TaVCN [P3m1], +3% biaxial strain in the (10-10) plane by PET-OMat-S (machine-learned potential) → volume 10.6 Å³/atom